Computed values

TPSS gives MgSr (space group Pm3̄m, cubic) a density of states within about 0.2 eV of the Fermi level of 0.914 states/eV per atom and a mean Fermi velocity of 4.759 10⁵ m/s.
r2SCAN meta-GGA gives LaGa (space group Pm-3m) a density of 6.453 g/cm³, a mean distance to the nearest neighbour of 3.267 Å, a lattice constant a of 3.772 Å and a mean distance from the Ga site to its 8 nearest neighbours of 3.267 Å.
DFT (PBEsol) predicts that BFe₆P₂ (space group P6̄2m, hexagonal) (spin polarisation off) has a density of states within about 0.2 eV of the Fermi level of 1.351 states/eV per atom and an energy relative to the ferromagnetic start of 136.1 meV per Fe atom.
MACE-MPA-0 (machine-learned potential) predicts that AsKRb₂ (space group P6₃/mmc, hexagonal) ((0001)-plane biaxial strain: -0.5%) has a volume of 41.1 Å³/atom.
B3LYP gives Cl₂FLa (space group R3m, rhombohedral) a calculated smallest direct gap of 6.481 eV.
MACE-MPA-0 (machine-learned potential) predicts that Hf₃S₈Zr (space group Pmmm, orthorhombic) has a volume of 20.1 Å³/atom.
r2SCANh predicts that sodium hexafluorotantalate (NaTaF₆) (space group P4₂/mcm, tetragonal) (shear strain of +6.75% between the [001] and [110] directions) has a calculated smallest direct gap of 7.948 eV.
PET-OMat-S (machine-learned potential) predicts that Ta₂Ti₂W₃ (space group R3̄m, rhombohedral) (remark: without LO-TO splitting) has a highest zone-center phonon of 227 cm-1.